Crystal, Symmetry, System, Functional, Result
orthorhombic Ba4Au3Al, Pmm2, -, DFT (r2SCAN), average DOS within approximately ±0.4 eV of the Fermi level 0.754 states/eV per atom
monoclinic Ir2CoZn, Cm, "Al substitutional on Zn, site fraction 1/9", DFT (PBEsol), lattice parameter a 4.671 angstrom; b-axis length 2.698 angstrom; length of lattice vector c 8.469 angstrom; average bond length at the dopant site (12 nearest neighbors) 2.673 angstrom; relative change in volume per atom 0.060 %
tetragonal Nb4Ru5Zn(1 1 0) surface, P4/mmm, t_film = 6.7 Å, DFT (PBEsol), work function φ 4.65 eV
hexagonal HfCu2Al, P63/mmc, "Si substitutional on Al, site fraction 1/8", r2SCAN+SOC, average DOS within approximately ±0.4 eV of the Fermi level 0.325 states/eV per atom
orthorhombic In2GaP3, Pmm2, "Ge substitutional on P (site 4 of 4), site fraction 1/12", hybrid DFT (HSE06), theoretical electronic gap between occupied and empty levels 0.000 eV
orthorhombic Sc3Se(0 0 1) surface, Cmcm, t_film = 16.9 Å, r2SCAN+D3(BJ)-ATM+SOC, average DOS within approximately ±0.2 eV of the Fermi level 1.085 states/eV per atom
LaRhGa, -, "(10-10) surface slab, ≈12-Å-thick layer with the outermost La substituted by Nd, indices in the ordered crystal's lattice basis", DFT (PBEsol), magnetization M 0.41 μB per atom
hexagonal Sc4ZnN3, P63/mmc, "Fe substitutional on Zn, Fe doping level: 16.7%", DFT (r2SCAN), average DOS within approximately ±0.4 eV of the Fermi level 0.345 states/eV per atom; electron spin polarization in an energy window around E_F -24.79 %; total spin magnetic moment of the cell 2.982 Bohr magnetons; maximum site-projected spin moment 2.988 Bohr magnetons